crystal  symmetry  system  functional  remark  result
InAgLi4Si2  R-3m, no. 166  at the lattice parameters of Li4AgInGe2  TPSS  -  density of states within about 0.2 eV of the Fermi level 0.331 states/eV per atom
In2Cd3Pt3  Pmm2, no. 25  -  PBE  -  density of states within about 0.2 eV of the Fermi level 0.425 states/eV per atom
MoTiC  P3m1, no. 156  -0.5% uniaxial deformation along [0001]  PBE  -  density of states within about 0.2 eV of the Fermi level 0.634 states/eV per atom; mean Fermi velocity 2.069 10⁵ m/s; energy relative to the unstrained cell 0.485 meV/atom; uniaxial stress, positive in tension -1.731 GPa
hexagonal ErSi2  -  (0001) plane strained biaxially by -1%  PBEsol  doubtful  density of states within about 0.2 eV of the Fermi level 3.363 states/eV per atom; mean Fermi velocity 0.572 10⁵ m/s; spin polarisation near the Fermi level -90.93 %; energy relative to the unstrained cell 0.351 meV/atom
CrMgO2  R-3m, no. 166  -  PBEsol  not the ground state; doubtful  density of states within about 0.2 eV of the Fermi level 0.442 states/eV per atom; spin polarisation near the Fermi level -26.34 %
Pt2STe  -  nanosheet, +1% uniaxial strain along the shortest lattice vector, other dimensions fixed  LDA  -  density of states within about 0.2 eV of the Fermi level 0.557 states/eV per atom; energy relative to the unstrained cell 0.584 meV/atom; uniaxial stress, positive in tension 0.667 N/m
Al2CuRh  P4/mmm, no. 123  -  MS2  -  density of states within about 0.2 eV of the Fermi level 0.296 states/eV per atom; mean Fermi velocity 7.294 10⁵ m/s
TiSi  Cmmm  -0.8% uniaxial strain along [001]  PBEsol  -  density of states within about 0.2 eV of the Fermi level 0.572 states/eV per atom; energy relative to the unstrained cell 0.471 meV/atom; uniaxial stress, positive in tension -1.381 GPa
bcc Ta  -  -  PBE  -  density of states within about 0.2 eV of the Fermi level 1.302 states/eV per atom; mean Fermi velocity 6.114 10⁵ m/s
Si4C3Ge  P3m1, no. 156  -  LDA  -  density of states within about 0.2 eV of the Fermi level 0.227 states/eV per atom
Ru6CN2  P312, no. 149  at the lattice parameters of Ta6CN2  r2SCAN  -  density of states within about 0.2 eV of the Fermi level 1.306 states/eV per atom
Cu3Au-type Ir3Hf  -  -  WC  -  density of states within about 0.2 eV of the Fermi level 0.717 states/eV per atom; mean Fermi velocity 4.854 10⁵ m/s